Compound; Symmetry; Method; Result; measured
Be3MoN4; Pmn2_1, no. 31; r2SCAN; "volumetric mass density 4.21 g/cm³; cohesive energy of the solid 5.43 eV atom⁻¹"; -
Li5Al10Nb3V2N20; P2_1, no. 4; SCAN; volumetric mass density 3.64 g/cm³; -
Al2SiO5; Imm2, no. 44; r2SCAN; "volumetric mass density 3.69 g/cm³; energy relative to competing phases 33 meV/atom; cohesive energy of the solid 6.42 eV atom⁻¹"; Al2SiO5 (β): density 3.25 g/cm³
Be5ZnAs2Se3; I-4m2, no. 119; r2SCAN+rVV10; "volumetric mass density 4.49 g/cm³; energy relative to competing phases 62 meV/atom; cohesive energy of the solid 3.75 eV atom⁻¹"; -
Ta3W2B12; R-3m, no. 166; r2SCAN; "volumetric mass density 11.03 g/cm³; energy relative to competing phases 66 meV/atom; cohesive energy of the solid 7.21 eV atom⁻¹; electronic density of states at the Fermi level N(EF) 0.25 per eV per atom"; -
SrMgZnN2; P-3m1, no. 164; r2SCAN; "volumetric mass density 4.93 g/cm³; energy relative to competing phases 24 meV/atom; cohesive energy of the solid 3.59 eV atom⁻¹"; -
BaGa2Si2As2; R-3m; r2SCAN+rVV10; "volumetric mass density 4.80 g/cm³; energy relative to competing phases 67 meV/atom; cohesive energy of the solid 3.95 eV atom⁻¹"; -
MgZnAl2Sb2Te2; Pmn2_1, no. 31; r2SCAN; "volumetric mass density 4.41 g/cm³; energy relative to competing phases 13 meV/atom; cohesive energy of the solid 3.03 eV atom⁻¹"; -
Ca2In2N; R-3m; r2SCAN+rVV10; "volumetric mass density 4.70 g/cm³; energy relative to competing phases 67 meV/atom; cohesive energy of the solid 3.60 eV atom⁻¹; electronic density of states at the Fermi level N(EF) 0.34 per eV per atom"; -
Na2ScIn3Te6; I4/mcm, no. 140; r2SCAN+rVV10; "volumetric mass density 5.26 g/cm³; energy relative to competing phases 107 meV/atom; cohesive energy of the solid 3.21 eV atom⁻¹"; -
KTl2Cl3; Cmmm, no. 65; r2SCAN; "volumetric mass density 4.94 g/cm³; energy relative to competing phases 10 meV/atom"; -
MgGa2Se4; I-4, no. 82; r2SCAN+rVV10; "volumetric mass density 4.53 g/cm³; energy relative to competing phases -8 meV/atom; cohesive energy of the solid 3.59 eV atom⁻¹"; -